Computed values

compound; symmetry; system; functional; remark; result
amorphous In-Zn-O with In:Zn = 1:5; -; "O atom (neighbours Zn at 1.84 Å (which has 3 O), Zn at 1.96 Å (4 O), Zn at 1.99 Å (3 O), Zn at 2.03 Å (4 O); 1.88 Å from the defect) at an O vacancy (charge 0; the missing O was bonded to 1 In and 4 Zn; nearest metals Zn at 1.7 Å, Zn at 1.7 Å, In at 2.3 Å, Zn at 2.3 Å and Zn at 2.4 Å)"; r2SCAN ΔSCF; "not checked against measurements; a learned potential made the glass; it may ionize in a larger cell"; O 1s core-level binding energy shift relative to the O average in the defect-free film 0.18 eV
non-crystalline Al2O3 layer over a non-crystalline InGaZnO4 underlayer; -; "O atom (bonded to 3 Al at 1.81 to 1.88 Å; 4.8 Å into the amorphous Al2O3 from the interface) in a stack"; PBEsol ΔSCF on HSE06 geometries; "atoms' shifts narrowly missed their lab check; one small model of the interface; the band offset between the layers probably has the wrong sign"; "O 1s BE shift (reference: mean peak position inside the amorphous InGaZnO4 film) 0.07 eV; initial-state contribution to the O 1s core-level shift relative to the mean line inside the amorphous InGaZnO4 -1.22 eV; final-state screening component of the O 1s XPS shift from the mean line in the bulk-like region of the amorphous InGaZnO4 1.29 eV"
amorphous In-Zn-O with In:Zn = 1:1; -; "O atom (neighbours Zn at 2.05 Å (which has 5 O), In at 2.11 Å (4 O), In at 2.28 Å (6 O), In at 2.32 Å (4 O); 2.62 Å from the defect) at an O vacancy holding two H (charge 0; as two H on metals; the missing O was bonded to 4 In; nearest metals In at 2.1 Å, In at 2.2 Å, In at 2.2 Å, In at 2.3 Å and Zn at 3.5 Å)"; LAK ΔSCF on r2SCAN geometries; "not checked against measurements; a learned potential made the glass"; O 1s core-level binding energy shift relative to the O average in the defect-free film 0.03 eV
a-InGaZnO4 (cooling rate 270 K/ps); -; "O atom (neighbours Ga at 1.78 Å (which has 4 O), Zn at 1.94 Å (4 O), Zn at 2.00 Å (3 O); 2.73 Å from the defect) at an O vacancy holding one H (charge +1; as H on metal; the missing O was bonded to 1 In, 1 Ga and 2 Zn; nearest metals Zn at 1.6 Å, In at 2.2 Å, Zn at 2.6 Å, Ga at 3.1 Å and In at 3.4 Å)"; r2SCAN ΔSCF; "not checked against measurements; a learned potential made the glass; includes a lasting rearrangement of the glass; without the cell's charged background, about 0.2 eV higher per unit of positive charge"; O 1s core-level binding energy shift relative to the O average in the defect-free film -0.17 eV
amorphous phase of In-Ga-Zn-O with 4:2:3 cation stoichiometry; -; "O atom (neighbours Ga at 1.89 Å (which has 4 O), Zn at 1.97 Å (4 O), In at 2.13 Å (5 O), In at 2.21 Å (5 O); 2.91 Å from the defect) at an O vacancy (charge +2; the missing O was bonded to 1 In, 1 Ga and 2 Zn; nearest metals Zn at 2.1 Å, In at 2.5 Å, Ga at 2.6 Å, Zn at 2.7 Å and Zn at 3.5 Å)"; HSE06 ΔSCF on r2SCAN geometries; "not checked against measurements; a learned potential made the glass; includes a lasting rearrangement of the glass; without the cell's charged background, about 0.2 eV higher per unit of positive charge"; O 1s core-level binding energy shift relative to the O average in the defect-free film 1.43 eV
HfO2/SiO2 on Si(110); -; "O atom (bonded to 3 Si at 1.77 to 1.96 Å; 2.0 Å from the defect's centre; 1.0 Å into the amorphous SiO2 from the Si/SiO2 interface at the channel's upper face) at a Si dangling bond (backed by three Si, a centre of the Pb family) (charge +1; 0.5 Å into the Si from the Si/SiO2 interface at the channel's upper face) in a stack"; r2SCAN ΔSCF on HSE06 geometries; "atoms' shifts narrowly missed their lab check; one small model of the interface"; O 1s binding energy shift with respect to the average peak position within the amorphous SiO2 on top of the channel without the defect 0.97 eV
amorphous phase of In-Ga-Zn-O with 1:1:2 cation stoichiometry; -; O atom (neighbours Zn at 1.88 Å (which has 4 O), Zn at 2.04 Å (4 O), In at 2.12 Å (6 O), Zn at 2.14 Å (5 O)), defect-free, quenched sample 6; HSE06 ΔSCF on r2SCAN geometries; "not checked against measurements; a learned potential made the glass"; O 1s core-level binding energy shift relative to the O average in the defect-free film 0.02 eV
alpha-Al2O3; R-3c; Ge on Al's site, charge -1, atom: O with 3 Al at 1.79 to 1.90 Å and 1 Ge at 2.08 Å, 2.1 Å from the defect; HSE06 ΔSCF on r2SCAN geometries; such values missed their lab check; ΔBE(O 1s) vs. defect-free bulk -1.32 eV
non-crystalline HfO2 layer over a non-crystalline InGaZnO4 underlayer; -; "O atom (bonded to 1 In at 2.10 Å and 2 Hf at 2.14 to 2.25 Å; 0.4 Å into the amorphous InGaZnO4 from the interface) in a stack"; r2SCAN ΔSCF on HSE06 geometries; "atoms' shifts narrowly missed their lab check; one small model of the interface"; O 1s BE shift (reference: mean peak position inside the amorphous InGaZnO4 film) -1.46 eV
(2×1)-reconstructed Si(100) surface with each dimer atom capped by one H; -; "O atom (in C4H10AlO; bonded to C and Al) of the adsorbed product of the step Si-H* + AlMe2(OiPr) → Si-AlMe(OiPr)* + CH4, coverage 0.85 per nm²"; PBEsol ΔSCF on r2SCAN+rVV10 geometries; "not checked against measurements; the product may have lower forms"; chemical shift ΔEb of the O 1s photoelectron line, taking O attached to C and Al in gas-phase AlMe₂(OiPr) as zero -1.05 eV
amorphous In-Ga-O with In:Ga = 3:1; -; O atom (neighbours In at 2.08 Å (which has 5 O), In at 2.08 Å (5 O), In at 2.13 Å (6 O)), defect-free, quenched sample 2; LAK ΔSCF on r2SCAN geometries; "not checked against measurements; a learned potential made the glass"; O 1s core-level binding energy shift relative to the O average in the defect-free film 0.01 eV
amorphous SiO2 with a surface OH density of 4.1 nm⁻²; -; "O atom (in a molecule with no bond to the surface; bonded to C; accepting 2 H bonds from O) of intact adsorbed acetone, coverage 0.69 per nm²"; PBEsol ΔSCF on r2SCAN+rVV10 geometries; "not checked against measurements; one small patch, and a learned potential made the glass; the surface is metastable, as it has a lower form; at best metastable, as a reacted form is lower"; core-level O 1s binding-energy shift (relative to O bonded to C in gaseous acetone) 0.72 eV
non-crystalline HfO2 layer over a non-crystalline In2O3 underlayer; -; "O atom (bonded to 3 Hf at 2.08 to 2.48 Å and 1 In at 2.21 Å; 2.4 Å into the amorphous HfO2 from the interface) in a stack"; r2SCAN ΔSCF on HSE06 geometries; "atoms' shifts narrowly missed their lab check; one small model of the interface; includes this model's interface dipole"; O 1s BE shift (reference: mean peak position inside the amorphous In2O3 film) 0.11 eV
amorphous ZrO2 on amorphous Al2O3; -; "O atom (bonded to 3 Zr at 2.05 to 2.17 Å; 2.3 Å from the defect's centre; 0.8 Å into the amorphous ZrO2 from the interface) at interstitial H (charge -1; 0.1 Å into the amorphous Al2O3 from the interface) in a stack"; r2SCAN ΔSCF on HSE06 geometries; "atoms' shifts narrowly missed their lab check; one small model of the interface"; ΔEB(O 1s) referenced to the average line position inside the a-ZrO2 layer without the defect -0.14 eV
monoclinic-phase (001) HfO2 on top of a-SiO2; -; "O atom (bonded to 2 Hf at 1.92 to 1.95 Å with an angle of 159°; 2.7 Å from the defect's centre; 0.7 Å into the monoclinic HfO2 from the interface) at an O vacancy with added 2 H (charge 0; 1.2 Å into the monoclinic HfO2 from the interface) in a stack"; HSE06 ΔSCF; "atoms' shifts narrowly missed their lab check; one small model of the interface"; O 1s core-level shift (CLS) referenced to the mean binding energy within the m-HfO2 in the absence of the defect -0.51 eV
amorphous Ga-Zn-O with Ga:Zn = 1:2; -; "O atom (neighbours Ga at 1.86 Å (which has 4 O), Zn at 1.97 Å (4 O), Zn at 2.01 Å (4 O), Zn at 2.34 Å (4 O); 1.54 Å from the defect) at an O vacancy (charge +2; the missing O was bonded to 2 Ga and 2 Zn; nearest metals Zn at 1.6 Å, Zn at 2.1 Å, Ga at 2.4 Å, Ga at 2.9 Å and Zn at 3.1 Å)"; HSE06 ΔSCF on r2SCAN geometries; "not checked against measurements; a learned potential made the glass; includes a lasting rearrangement of the glass; without the cell's charged background, about 0.2 eV higher per unit of positive charge"; O 1s core-level binding energy shift relative to the O average in the defect-free film 0.68 eV
orthorhombic Hf0.5Zr0.5O2(100) on amorphous SiO2; -; "O atom (bonded to 2 Zr at 2.06 to 2.23 Å and 2 Hf at 2.26 to 2.35 Å; 2.2 Å from the defect's centre; 2.4 Å into the orthorhombic Hf0.5Zr0.5O2 from the interface) at an O vacancy (charge +1; spin moment 1 μB; 3.0 Å into the orthorhombic Hf0.5Zr0.5O2 from the interface) in a stack"; HSE06 ΔSCF; "atoms' shifts narrowly missed their lab check; one small model of the interface; the alloy is an ordered stand-in; the mean of any spin-split line"; O 1s binding energy shift with respect to the same atom without the defect 0.18 eV
amorphous phase of In-Ga-Zn-O with 2:2:1 cation stoichiometry; -; "O atom (of a hydroxyl; neighbours In at 2.24 Å (which has 5 O), In at 2.25 Å (6 O), In at 2.37 Å (6 O); H at 0.993 Å; 0.99 Å from the defect) at interstitial H (charge -1; as a hydroxyl; nearest metals In at 2.6 Å, In at 2.8 Å, In at 2.9 Å, Ga at 3.0 Å and In at 3.1 Å)"; HSE06 ΔSCF on r2SCAN geometries; "a learned potential made the glass; the structure isn't a minimum in HSE06; metals trap two of the electrons, and in HSE06 such forms are almost never as stable as charge +1; includes a lasting rearrangement of the glass; without the cell's charged background, about 0.2 eV higher per unit of positive charge"; O 1s core-level binding energy shift relative to the O average in the defect-free film 1.09 eV
amorphous phase of In-Ga-Zn-O with 4:1:1 cation stoichiometry; -; O atom (neighbours Ga at 1.83 Å (which has 5 O), In at 2.09 Å (6 O), In at 2.18 Å (5 O)), defect-free, quenched sample 3; LAK ΔSCF on r2SCAN geometries; "not checked against measurements; a learned potential made the glass"; O 1s core-level binding energy shift relative to the O average in the defect-free film -0.27 eV
amorphous phase of In-Ga-Zn-O with 2:1:1 cation stoichiometry; -; "O atom (neighbours Ga at 1.86 Å (which has 4 O), Ga at 1.94 Å (5 O), Ga at 2.13 Å (5 O), Zn at 2.17 Å (5 O); 3.79 Å from the defect) at an O vacancy holding one H (charge +1; as H on metal; the missing O was bonded to 1 In, 1 Ga and 2 Zn; nearest metals In at 1.9 Å, Zn at 2.0 Å, Zn at 2.1 Å, Ga at 2.2 Å and Ga at 3.6 Å)"; r2SCAN ΔSCF; "not checked against measurements; a learned potential made the glass; without the cell's charged background, about 0.2 eV higher per unit of positive charge"; O 1s core-level binding energy shift relative to the O average in the defect-free film 0.30 eV
Ga2O3 in the amorphous phase; -; "O atom (neighbours Ga at 1.83 Å (which has 4 O), Ga at 1.86 Å (4 O), Ga at 1.96 Å (6 O); 3.93 Å from the defect) at an O vacancy holding one H (charge -1; as H on metal; the missing O was bonded to 4 Ga; nearest metals Ga at 1.2 Å, Ga at 1.5 Å, Ga at 3.2 Å, Ga at 3.4 Å and Ga at 3.4 Å)"; LAK ΔSCF on r2SCAN geometries; "not checked against measurements; a learned potential made the glass; metals trap two of the electrons, and in HSE06 such forms are almost never as stable as charge +1; without the cell's charged background, about 0.2 eV higher per unit of positive charge"; O 1s core-level binding energy shift relative to the O average in the defect-free film -0.57 eV
amorphous In-Zn-O with In:Zn = 1:3; -; "O atom (neighbours Zn at 1.88 Å (which has 3 O), Zn at 2.05 Å (4 O), Zn at 2.06 Å (4 O), In at 2.19 Å (6 O); 3.36 Å from the defect) at an O vacancy holding one H (charge +1; as H on metal; the missing O was bonded to 1 In and 3 Zn; nearest metals Zn at 1.9 Å, Zn at 1.9 Å, Zn at 2.5 Å, In at 2.7 Å and In at 3.3 Å)"; LAK ΔSCF on r2SCAN geometries; "not checked against measurements; a learned potential made the glass; the structure isn't a minimum in HSE06; without the cell's charged background, about 0.2 eV higher per unit of positive charge"; O 1s core-level binding energy shift relative to the O average in the defect-free film 0.58 eV
non-crystalline HfO2 layer over a non-crystalline InGa3Zn2O8 underlayer; -; "O atom (bonded to 1 Ga at 1.89 Å, 1 Zn at 1.99 Å and 1 Hf at 2.10 Å; 0.7 Å into the amorphous InGa3Zn2O8 from the interface) in a stack"; r2SCAN ΔSCF on HSE06 geometries; "atoms' shifts narrowly missed their lab check; one small model of the interface"; O 1s BE shift (reference: mean peak position inside the amorphous InGa3Zn2O8 film) -0.49 eV
hexagonal La2O3; P-3m1; Sb on La's site, charge +2, on the O site with 4 La at 2.37 to 2.45 Å, atom: O with 1 Sb at 2.07 Å and 4 La at 2.63 to 2.92 Å, 2.1 Å from the defect; PBEsol ΔSCF on r2SCAN geometries; such values missed their lab check; "O 1s core-level shift relative to the same site in the perfect crystal 0.93 eV; O 1s binding energy minus its site-averaged value in the defect-free lattice 0.68 eV"
B4 zinc(II) oxide; -; substitutional Mg impurity at the Zn site adjacent to an interstitial H atom, charge +1, atom: O with 1 H at 0.97 Å, 1 Mg at 2.00 Å and 2 Zn at 2.06 to 2.07 Å, 1.0 Å from the defect; r2SCAN ΔSCF; such values missed their lab check; "ΔBE(O 1s) vs. defect-free bulk 2.44 eV; initial-state contribution to the O 1s core-level shift relative to the perfect crystal 1.56 eV; screening contribution to the O 1s binding-energy shift with respect to the pristine crystal 0.88 eV"
In2O3 in the amorphous phase; -; "O atom (neighbours In at 2.13 Å (which has 6 O), In at 2.13 Å (5 O), In at 2.21 Å (6 O), In at 2.31 Å (5 O); 2.99 Å from the defect) at an O vacancy holding one H (charge +1; as H on metal; the missing O was bonded to 4 In; nearest metals In at 2.2 Å, In at 2.2 Å, In at 2.4 Å, In at 2.6 Å and In at 3.6 Å)"; LAK ΔSCF on r2SCAN geometries; "not checked against measurements; a learned potential made the glass; includes a lasting rearrangement of the glass; without the cell's charged background, about 0.2 eV higher per unit of positive charge"; O 1s core-level binding energy shift relative to the O average in the defect-free film -0.07 eV
SiO2/Si(110) stack; -; "O atom (bonded to 2 Si at 1.62 to 1.63 Å with an angle of 146°; 5.5 Å into the amorphous SiO2 from the interface) in a stack"; PBEsol ΔSCF on HSE06 geometries; "atoms' shifts narrowly missed their lab check; one small model of the interface"; "O 1s BE shift (reference: mean peak position inside the amorphous SiO2 film) 0.14 eV; initial-state contribution to the O 1s core-level shift relative to the mean line inside the amorphous SiO2 0.16 eV; final-state screening component of the O 1s XPS shift from the mean line in the bulk-like region of the amorphous SiO2 -0.02 eV"
HfO2/SiO2 on Si0.75Ge0.25(001) strained to Si; -; "O atom (bonded to 2 Si at 1.64 to 1.68 Å with an angle of 143°; 5.7 Å from the defect's centre; 0.1 Å into the Si0.75Ge0.25 from the Si0.75Ge0.25/SiO2 interface at the channel's upper face) at interstitial H (charge -1; 1.4 Å into the amorphous SiO2 from the Si0.75Ge0.25/SiO2 interface at the channel's upper face) in a stack"; r2SCAN ΔSCF on HSE06 geometries; "atoms' shifts narrowly missed their lab check; one small model of the interface; the alloy is an ordered stand-in"; O 1s binding energy shift with respect to the same atom without the defect -0.37 eV
amorphous Ga-Zn oxide (Ga:Zn = 1:5); -; "O atom (neighbours Zn at 1.93 Å (which has 4 O), Zn at 1.95 Å (3 O), Ga at 1.96 Å (4 O), Zn at 1.97 Å (4 O); 2.86 Å from the defect) at an O vacancy (charge +2; the missing O was bonded to 4 Zn; nearest metals Zn at 2.4 Å, Zn at 2.5 Å, Zn at 2.5 Å, Zn at 2.7 Å and Zn at 3.6 Å)"; r2SCAN ΔSCF; "not checked against measurements; a learned potential made the glass; without the cell's charged background, about 0.2 eV higher per unit of positive charge"; O 1s core-level binding energy shift relative to the O average in the defect-free film 1.04 eV
amorphous HfO2 between TiN(001) electrodes with 5.2 more O per nm²; -; "O atom (bonded to 3 Hf at 2.13 to 2.18 Å and 1 La at 3.04 Å; bonded to the added La; 4.8 Å into the amorphous HfO2 from the electrode's outer plane) at La on Hf's site (2.9 Å into the amorphous HfO2 from the electrode's outer plane) in a stack"; PBEsol ΔSCF on r2SCAN geometries; "atoms' shifts narrowly missed their lab check; one small model of the interface; the stack has a lower, rebuilt form; includes a wider rearrangement of the stack; atoms move off their sites; the shift's zero is unsure by a few tenths of an eV"; "O 1s binding energy shift with respect to the average in defect-free amorphous HfO2 at 3–5.5 Å from the metal 0.15 eV; initial-state part of the O 1s XPS chemical shift, measured from the mean line position 3–5.5 Å away from the metal in amorphous HfO2 with the defect absent 0.22 eV; total minus initial-state O 1s binding-energy shift, both referenced to the average 3–5.5 Å from the metal in amorphous HfO2 without the defect -0.07 eV"
4H-SiC(11-20) with an overlayer of SiO2; -; "O atom (bonded to 3 Si at 1.81 to 1.85 Å; 4.5 Å from the defect's centre; 0.5 Å into the amorphous SiO2 from the interface) at an O vacancy (charge +1; spin moment 1 μB; 0.6 Å into the amorphous SiO2 from the interface) in a stack"; HSE06 ΔSCF; "atoms' shifts narrowly missed their lab check; one small model of the interface; the mean of any spin-split line"; O 1s binding energy shift with respect to the same atom without the defect 2.20 eV
hydroxylated monoclinic HfO2(-111) surface (2.3 terminal OH/nm², 2.3 bridging OH/nm²); -; "O atom (in C8H8O2Ru; bonded to C) of the adsorbed product of the step Ru(chd)(CO)3 → Ru(chd)(CO)2* + CO (chd = 1,3-cyclohexadiene), coverage 0.76 per nm²"; HSE06 ΔSCF on r2SCAN+rVV10 geometries; "not checked against measurements; the product may have lower forms"; core-level O 1s binding-energy shift (relative to O bonded to C in gaseous Ru(chd)(CO)3) -1.00 eV